DFT results

When CrCo2GaC (P4/mmm) is calculated with DFT (PBEsol), the magnetization M is 0.55 μB/atom.

We ran DFT (PBEsol) on MgCd2Zn3S6 (P3m1) and found that its Debye temperature from elastic constants is 287.1 K.

We ran MACE-MPA-0 (machine-learned potential) on CuAuCdGeS3Te (P1) (at 1 GPa) (remark: without LO-TO splitting) and found that its highest-frequency Γ mode without LO–TO splitting is 310 1/cm.

We ran PET-OMat-S (machine-learned potential) on rhombohedral MgFeF6 (R-3) (remark: without LO-TO splitting) and found that its highest-frequency Γ mode without LO–TO splitting is 526 1/cm.

We ran r2SCAN meta-GGA on tetragonal TiRuPdGa (I-4m2) and found that its mass density is 9.428 g/cm3, its mean NN distance is 2.663 Å, its a is 4.118 Å, its length of lattice vector c is 6.752 Å and its avg. NN distance at the Ti site (12 neighbors) is 2.746 Å.

We ran r2SCAN meta-GGA on cubic LaAlF6 (Fm-3m) and found that its volume per atom is 17.7 Å³/atom.

When trigonal LiIrS2 (P-3m1) is calculated with r2SCAN meta-GGA, the mh* (harmonic average over directions) is 0.761 m_0.

We ran HSE06+D3(BJ) on orthorhombic LaSbS2F2 (Pmn21) and found that its volume per atom is 18.3 Å³/atom.